DFT results

Nb3Si/HfSiO4 interface | DFT-r2SCAN (remark: a learned potential made the glass; this method failed a lab check: effective work function on HfO₂) | Φm,eff 4.293 eV